HSE06 gives a H–O defect pair (H$_{\mathrm{i}}$–O$_{\mathrm{C}}$) in 4H-CSi (most stable configuration of each charge state) (remark: not checked against measurements) a lowest principal value of the elastic dipole (positive if it expands the crystal) (charge +1, Fermi level at the valence band top) of -3.8 eV, a middle principal value of the elastic dipole (positive if it expands the crystal) (charge +1, Fermi level at the valence band top) of 0.3 eV and a highest principal value of the elastic dipole (positive if it expands the crystal) (charge +1, Fermi level at the valence band top) of 18.3 eV.

PBEsol gives interstitial Ta in wurtzite AlN [P63mc] (in the lowest form on its migration path) (remark: the supercell may bias an open shell's anisotropy; not checked against measurements) a lowest principal value of the elastic dipole (positive if it expands the crystal) (charge +2, Fermi level at the valence band top) of 15.8 eV, a middle principal value of the elastic dipole (positive if it expands the crystal) (charge +2, Fermi level at the valence band top) of 18.8 eV and a highest principal value of the elastic dipole (positive if it expands the crystal) (charge +2, Fermi level at the valence band top) of 38.9 eV.

HSE06 gives a N–Ti defect pair (N$_{\mathrm{i}}$–Ti$_{\mathrm{Hf}}$) in monoclinic HfO$_{2}$ (most stable configuration of each charge state) (remark: the supercell may bias an open shell's anisotropy; not checked against measurements) a lowest principal value of the elastic dipole (positive if it expands the crystal) (charge +2, Fermi level at the valence band top) of -2.9 eV, a middle principal value of the elastic dipole (positive if it expands the crystal) (charge +2, Fermi level at the valence band top) of 0.1 eV and a highest principal value of the elastic dipole (positive if it expands the crystal) (charge +2, Fermi level at the valence band top) of 3.1 eV.

r2SCAN gives Li on the Al site (LiAl) in α-Al$_{2}$O$_{3}$ [R$\bar{3}$c, No. 167] (most stable configuration of each charge state) (remark: not checked against measurements) a lowest principal value of the elastic dipole (positive if it expands the crystal) (charge -2, Fermi level at the valence band top) of -3.9 eV, a middle principal value of the elastic dipole (positive if it expands the crystal) (charge -2, Fermi level at the valence band top) of 12.5 eV and a highest principal value of the elastic dipole (positive if it expands the crystal) (charge -2, Fermi level at the valence band top) of 12.5 eV.

r2SCAN gives a H–C defect pair (H$_{\mathrm{i}}$–C$_{\mathrm{Si}}$) in diamond cubic Si (most stable configuration of each charge state) a lowest principal value of the elastic dipole (positive if it expands the crystal) (charge -1, Fermi level at the valence band top) of -14.3 eV, a middle principal value of the elastic dipole (positive if it expands the crystal) (charge -1, Fermi level at the valence band top) of -14.3 eV and a highest principal value of the elastic dipole (positive if it expands the crystal) (charge -1, Fermi level at the valence band top) of 5.8 eV.

HSE06 gives a Si–B defect pair (SiN–BSi) in β-N$_{4}$Si$_{3}$ [P6$_{3}$/m, No. 176] (most stable configuration of each charge state) (remark: the supercell may bias an open shell's anisotropy; not checked against measurements) a lowest principal value of the elastic dipole (positive if it expands the crystal) (charge +1, Fermi level at the valence band top) of -11.6 eV, a middle principal value of the elastic dipole (positive if it expands the crystal) (charge +1, Fermi level at the valence band top) of 18.0 eV and a highest principal value of the elastic dipole (positive if it expands the crystal) (charge +1, Fermi level at the valence band top) of 21.7 eV.